Computed values

| Crystal | Case | Theory | Remark | E_seg,min (from a bulk Si interstitial site, negative if bound) [eV] |
|---|---|---|---|---|
| interstitial Cu at the Σ19 (331)[1-10] symmetric tilt grain boundary in diamond-cubic Si | charge +1, one solute atom per 0.97 nm² | HSE06 hybrid DFT | not checked against measurements; no finite-size charge correction | -0.29 |